{"formula": "C1 Ca1 O2 Sc2", "sg": "I4/mmm, #139", "case": "v_C^{0} defect, 30-atom cell", "xc": "DFT-PBE", "maximum host-atom displacement [Å]": 0.426}
{"formula": "Rh2O3", "sg": "R-3c", "case": "neutral O interstitial, 40-atom cell", "xc": "DFT-r2SCAN", "maximum host-atom displacement [Å]": 0.728}
{"formula": "As3 Ga4 Sb1", "sg": "Amm2, #38", "case": "H_i^{0} defect, 32-atom cell", "xc": "DFT-PBEsol", "maximum host-atom displacement [Å]": 0.482}
{"formula": "Ga1 N2 Sc1", "sg": "Cm, #8", "case": "O_i^{0} defect, under +1% of biaxial strain in the (11-20) plane, 32-atom cell", "xc": "DFT-PBE", "maximum host-atom displacement [Å]": 0.608}
{"formula": "Bi1 Ge2 S5 Sb1", "sg": "R3m, #160", "case": "Li_i^{0} defect, 36-atom cell", "xc": "rev-vdW-DF2", "maximum host-atom displacement [Å]": 0.130}
{"formula": "hcp zirconium", "case": "H_i^{0} defect, 36-atom cell", "xc": "DFT-PBE", "maximum host-atom displacement [Å]": 0.032}
{"formula": "Al1 Ga2 Li3 S3 Se3", "sg": "Cm, #8", "case": "Al_i^{0} defect, 36-atom cell", "xc": "rVV10", "maximum host-atom displacement [Å]": 0.501}
{"formula": "Al1 Ga1 Na2 O4", "sg": "Pc, #7", "case": "v_O^{0} defect (site 4 of 4), 32-atom cell", "xc": "DFT-PBEsol", "maximum host-atom displacement [Å]": 0.276}
{"formula": "C2 Ge3 S2", "sg": "P3, #143", "case": "C_i^{0} defect, 28-atom cell", "xc": "DFT-PBEsol", "remark": "doubtful: the cells may differ in a second way, such as a distortion that only some of them made, so their differences needn't come from the stated change", "maximum host-atom displacement [Å]": 1.342}
{"formula": "K1 Mg1 P1", "sg": "Cmme, #67", "case": "H_i^{0} defect, under -4.5% of biaxial strain in the (110) plane (on the ordered crystal's own axes), 24-atom cell", "xc": "DFT-PBEsol", "maximum host-atom displacement [Å]": 0.110}
{"formula": "ZnSe (zinc(II) selenide)", "sg": "I-4m2, #119", "case": "O_i^{0} defect, under +1.2% of biaxial strain in the (001) plane, 32-atom cell", "xc": "DFT-PBEsol", "maximum host-atom displacement [Å]": 0.768}
{"formula": "2H-niobium diselenide", "sg": "P63/mmc, #194", "case": "O_i^{0} defect, 24-atom cell", "xc": "r²SCAN+D3(BJ)", "maximum host-atom displacement [Å]": 0.568}
{"formula": "O7 Sc1 Si2 Y1", "sg": "C2, #5", "case": "O_i^{0} defect, 33-atom cell", "xc": "DFT-r2SCAN", "maximum host-atom displacement [Å]": 0.830}
{"formula": "C2 Si1 V1", "sg": "P3m1, #156", "case": "C_i^{0} defect, 32-atom cell", "xc": "DFT-PBEsol", "maximum host-atom displacement [Å]": 0.428}
{"formula": "Hf1 O8 Zr3", "sg": "Pmm2, #25", "case": "H_i^{0} defect, 24-atom cell", "xc": "DFT-r2SCAN", "maximum host-atom displacement [Å]": 0.506}
{"formula": "LiPt", "sg": "Pm-3m", "case": "neutral N interstitial, 32-atom cell", "xc": "DFT-PBE", "maximum host-atom displacement [Å]": 0.356}